First-principles data

PBEsol predicts that the band of the symmetric N-C stretch of CH3 bonded to N (3 modes per cell) at the reacting site after the step O-SiMe3* + Sn(NMe2)4 → O-Sn(NMe2)3* + SiMe3(NMe2) (earlier: SiMe3(NMe2) binds at O-H and loses NMe2 as HNMe2) on (101) surface of α-cristobalite SiO2 with 4.9 Q³ silanols/nm² (supercell cross-section 1.6 nm²) (remark: not checked against measurements; the product may have lower forms) has an IR band intensity per simulation cell (electric field along the surface normal) of 44 km/mol. harmonic transition-state theory on RPBE//rev-vdW-DF2 gives the reaction Al(N(CH3)2)(Cp)* → Al(N(CH3)2)* + (Cp)* on Al-terminated D023-ZrAl3(110) a log10 of the forward rate constant in s⁻¹ at 200 °C of 7.8, a log10 of the forward rate constant in s⁻¹ at 300 °C of 8.7, a log10 of the forward rate constant in s⁻¹ at 400 °C of 9.4 and a log10(k_rev/s⁻¹) at 300 °C, per site at unit coverages of 10.9. rev-vdW-DF2 predicts that atomic Cl adsorbate on Si-terminated NiSi2(111) with a preadsorbed Si density of 13.0 per nm² (cell cross-section 1.15 nm^2) (remark: this method missed its lab check on clean surfaces) has an adsorption energy E_ads (negative = bound) of -3.55 eV and a ΔΔE_ads vs. clean surface (positive = weaker binding) of 0.02 eV. HSE06 on r2SCAN geometries predicts that a Ga atom (bonded to 5 O at 1.87 to 2.01 Å) in a-In–Ga–Zn–O with cation ratio In:Ga:Zn = 2:3:1 (defect-free, melt-quenched sample 3) (remark: such values missed their lab check; a learned potential made the glass) has a C_Q(⁷¹Ga) of -7.7 MHz.